Simulation summary

TiSn$_{3}$S$_{8}$ (R$\bar{3}$m, #166); PET-MAD-S 1.6 (machine-learned potential); modulus of rigidity (Hill average): 28.26 GPa; modulus of elasticity (Hill average): 70.60 GPa; c$_{11}$: 88.07 GPa; c$_{12}$: 28.85 GPa; c$_{13}$: 23.03 GPa; c$_{33}$: 96.47 GPa
In$_{4}$BAs$_{5}$ (Imm2, #44); SevenNet-l3i5 (machine-learned potential); modulus of rigidity (Hill average): 20.21 GPa; modulus of elasticity (Hill average): 53.25 GPa; Poisson's ratio from the Hill-averaged bulk and shear moduli: 0.318; empirical-model Hv: 3.052 GPa; longitudinal sound velocity v$_{l}$ (polycrystalline): 3.741 km/s; polycrystalline shear wave velocity: 1.935 km/s
Rb$_{2}$SiH$_{6}$ (Fm$\bar{3}$m, #225); r²SCAN; modulus of rigidity (Hill average): 10.71 GPa; modulus of elasticity (Hill average): 27.13 GPa; c$_{11}$: 32.56 GPa; c$_{12}$: 12.72 GPa; c$_{44}$: 11.28 GPa
TaVN2 (Pmma); MACE-MPA-0 (machine-learned potential); modulus of rigidity (Hill average): 131.9 GPa; modulus of elasticity (Hill average): 346.3 GPa; Poisson's ratio from the Hill-averaged bulk and shear moduli: 0.313; longitudinal sound velocity v$_{l}$ (polycrystalline): 6.692 km/s; polycrystalline shear wave velocity: 3.493 km/s; θ$_{D}$^el: 540.4 K